tetragonal WIr2Ni (P4/mmm) by DFT (PBEsol) → density of states within about 0.2 eV of the Fermi level 0.998 states/eV per atom, mean Fermi velocity 2.892 10⁵ m/s, shear modulus (Hill average) 149.7 GPa, Young's modulus (Hill average) 391.2 GPa, elastic constant C11 483.6 GPa, elastic constant C12 262.3 GPa